Simulation summary

Calculations on an NbOI2-type monolayer of NbOCl2 (at -2% biaxial strain, in a form with no polar shift, on the polar form's lattice) with DFT-PBEsol (remark: not checked against measurements; it has no polar well) yield an energy relative to the polar form of 0.0 meV per 8-atom cell.